Computed values

With HSE06+BSE, we obtain for LiRbSe (space group P4/nmm, no. 129) a refractive index at 589 nm with excitons of 2.327.
With DFT (r2SCAN), we obtain for AlAg<sub>2</sub>BSe<sub>4</sub> (space group I-4, no. 82) a bulk modulus of 69 GPa.